Simulation summary

Crystal & Symmetry & Method & Result \\
\hline
Ba$_3$SrN$_2$F$_2$ & Cm & r2SCAN & high-frequency dielectric constant ε$_∞$ 4.86; lowest Γ-point optical vibrational wavenumber 62 1/cm; highest zone-centre vibrational frequency including the LO shift 452 1/cm; average frequency of the IR-active modes 96 1/cm \\
GaNH$_2$ & P$\bar{3}$m1 & HSE06 & calculated band gap 4.56 eV \\